{"formula": "Ba2CuZn3Sn4", "sg": "P-4m2", "xc": "r2SCAN", "reflectance dip wavelength [nm]": 720, "minimum reflectance of the dip [%]": 48}
{"formula": "NaNi2AtO6", "sg": "R3", "xc": "r²SCAN+U", "shortest At–O distance [Å]": 2.01, "shortest Ni–O distance [Å]": 2.01, "shortest Na–O distance [Å]": 2.23}
{"formula": "CaMn2C2", "sg": "Fddd", "xc": "r2SCAN", "electric field gradient (EFG) V_zz at calcium nuclei [×10²¹ V/m²]": -1.94, "calcium electric field gradient (EFG) asymmetry parameter": 0.58, "Ca quadrupolar coupling magnitude [MHz]": 1.91, "max. NQR freq. (Ca) [MHz]": 0.395, "electric field gradient (EFG) V_zz at manganese nuclei [×10²¹ V/m²]": 4.42, "manganese electric field gradient (EFG) asymmetry parameter": 0.39}
{"formula": "Ca4Ag3Au", "sg": "P4/mmm", "xc": "r2SCAN", "σ_abs/V for a small spherical nanoparticle in water at λ = 400–700 nm [μm²/μm³]": 45, "σ_abs/V for a small spherical nanoparticle in water at λ = 700–1350 nm [μm²/μm³]": 7.4}
{"formula": "CuScTe2", "sg": "P-421m", "xc": "r²SCAN+rVV10", "valence-band separation E_v1 − E_v2 [eV]": 0.00}
{"formula": "PdZrTe2", "sg": "P3m1", "xc": "r²SCAN+rVV10", "modulus of rigidity [GPa]": 15.3, "modulus of elasticity [GPa]": 40.6, "Poisson coefficient": 0.33, "density [g cm⁻³]": 6.71, "inverse volume compressibility [GPa]": 30.6, "universal anisotropic index": 2.7}
{"formula": "Sr2Au8Bi", "sg": "C2/m", "xc": "r2SCAN", "imaginary part of the interband dielectric function at 3 eV": 7.9, "imaginary part of the interband dielectric function at 5 eV": 5.2}
{"formula": "K2TlF5", "sg": "Pnma", "xc": "r2SCAN", "energy above the convex hull [meV per atom]": 0.0, "atomization energy per atom [eV per atom]": 3.62, "density [g cm⁻³]": 4.98, "E_form (SOC) [eV per atom]": -2.580}
{"formula": "ScTi4N5", "sg": "Immm", "xc": "r2SCAN", "number of 3d electrons per scandium atom in filled states": 1.5, "occupied Sc 3d band centre relative to E_F [eV]": -4.52, "number of 3d electrons per titanium atom in filled states": 2.4, "occupied Ti 3d band centre relative to E_F [eV]": -4.00, "number of 2p electrons per nitrogen atom in filled states": 4.2, "occupied N 2p band centre relative to E_F [eV]": -5.20}
{"formula": "Ca3Al2Ge3O12 garnet", "xc": "HSE06", "theoretical electronic band gap [eV]": 5.68, "measured": "optical gap = 6.0 eV (garnet, approximate, absorption edge near 210 nm, diffuse reflectance)"}
{"formula": "TiNb3", "sg": "P4/mmm", "xc": "r2SCAN", "σ_abs/V for a small spherical nanoparticle in water at λ = 400–700 nm [μm²/μm³]": 15, "σ_abs/V for a small spherical nanoparticle in water at λ = 700–1350 nm [μm²/μm³]": 3.5}
{"formula": "MgCrF6", "sg": "P312", "xc": "HSE06", "theoretical direct gap E_g^dir [eV]": 3.21}